Calculated properties

RbCrSe2 (R-3m), (11-20) surface, 3.8 Å film by r2SCAN+rVV10 -> surface energy 0.4 J/m²
TaMo7 (P4/mmm), neutral Mo vacancy (site 4 of 4), 32-atom cell by DFT-r2SCAN -> mean outward shift of the defect site's first shell of neighbours -0.028 Å, largest shift of a host atom 0.071 Å
wolframite-type ScTaO4 (P2/c), Ag substituting for Sc, 1 in 4 by DFT-HSE06 -> substitution energy 11.4 eV
orthorhombic NiZn$_5$ (Amm2) by DFT-PBEsol -> density of states within about 0.4 eV of the Fermi level 0.311 states/eV per atom
tetragonal BaZnTiSe$_4$ (P4/nbm), (100) slab, 16.3 Å thin film by DFT-PBEsol -> ionization energy 5.8 eV
tetragonal RbMg$_4$Bi$_3$ (P4/mmm), neutral vacancy on the rubidium sublattice, 32-atom simulation cell by DFT-r2SCAN -> mean outward shift of the defect site's first shell of neighbours -0.006 Å, largest shift of a host atom 0.079 Å
rhombohedral Zr$_3$TaTe$_8$ (R-3m), two-dimensional (2D) nanosheet, 2-layer by r2SCAN+SOC -> work function 4.7 eV
rhombohedral ScAgTe$_2$ (R3m), neutral silver antisite on the tellurium site (4-fold site), 28-atom simulation cell by DFT-HSE06 -> calculated widest gap near the Fermi level 1.272 eV, calculated gap between filled and empty levels 0.000 eV